LAK on r2SCAN geometries predicts that a Ga atom (bonded to 4 O; 3.27 Å from the defect) at an O vacancy holding one H (charge +1; as H on metal; the missing O was bonded to 1 Ga and 2 Zn; nearest metals Ga at 1.8 Å, Zn at 1.9 Å, Zn at 2.3 Å, Zn at 2.6 Å and Ga at 3.3 Å) in amorphous In-Ga-Zn oxide (In:Ga:Zn = 1:3:6) (remark: such values missed their lab check; a learned potential made the glass) has a ⁷¹Ga quadrupole coupling C_Q (eQV_zz/h) of 25.4 MHz.